First-principles data

[r2SCAN meta-GGA] La3WO6Cl3 in P6_3/m, no. 176: separation between the self-trapped electron level and the bottom of the conduction band = 1.33 eV, energy gain on self-trapping of an excess electron = 0.60 eV, depth of the self-trapped electron level on W = 1.33 eV
[r2SCAN meta-GGA] Na3VO3S in R3c, no. 161: separation between the self-trapped electron level and the bottom of the conduction band = 1.58 eV, energy gain on self-trapping of an excess electron = 0.69 eV, depth of the self-trapped electron level on V = 1.58 eV